{"compound": "a-InGaZnO4 (cooling rate 3 K/ps)", "system": "O atom (bonded to 2 In, 1 Ga and 1 Zn; 3.24 Å from the defect) at an O vacancy holding one H (charge +1; as H on metal; the missing O was bonded to 3 In and 1 Zn; nearest metals Zn at 2.0 Å, In at 2.0 Å, In at 2.7 Å, In at 3.1 Å and Ga at 3.3 Å)", "method": "DFT (r2SCAN)", "remark": "such values missed their lab check; a learned potential made the glass", "NQCC C_Q for ¹⁷O [MHz]": 1.56, "asymmetry parameter η of the electric field gradient tensor": 0.51}